DFT results

Compound	Space group	Functional	Result
Rh2PtZn8	Immm	r2SCAN	average Bader volume per Rh atom 18.0 Å3; average Bader volume per Pt atom 20.5 Å3; average Bader volume per Zn atom 12.4 Å3
TiTa3Ge2C2	P3m1	r2SCAN	stiffness coefficient c$_{11}$ 273 GPa; stiffness coefficient c$_{12}$ 171 GPa; stiffness coefficient c$_{13}$ 162 GPa; stiffness coefficient c$_{33}$ 320 GPa; stiffness coefficient c$_{44}$ 167 GPa; stiffness coefficient c$_{14}$ 2.9 GPa
Mg$_{8}$Sb	I4/mmm	r2SCAN	average QTAIM charge of Mg 0.35 e; average QTAIM charge of Sb -2.78 e
KYMnSe$_{3}$	Cmcm	r2SCAN+rVV10	electron occupation of the 3p subshell per potassium atom 6.0; occupied K 3p band centre relative to the VBM -13.44 eV; electron occupation of the 4d subshell per yttrium atom 1.8; electron occupation of the 3d subshell per manganese atom 5.4; occupied Mn 3d band centre relative to the VBM -2.52 eV; electron occupation of the 4p subshell per selenium atom 4.9
SrY$_{3}$Se$_{4}$	Cmmm	r2SCAN+rVV10	shortest Y–Se bond length 2.86 Å; shortest Sr–Se bond length 2.98 Å
CaMg5S6	C2/m	r2SCAN shifted to the HSE06 gap	static refractive index n(0) 2.23; electronic dielectric constant 4.96; real refractive index (589 nm) 2.30; birefringence Δn at long wavelengths 0.001; birefringence at a wavelength of 589 nm 0.002; constringence 24
Fe$_{3}$Sn$_{2}$Ge	P6/mmm	r2SCAN	average QTAIM charge of Fe 0.08 e; average QTAIM charge of Sn 0.02 e; average QTAIM charge of Ge -0.30 e
TcAlSi	P4/nmm	r2SCAN	calculated smallest direct gap 1.16 eV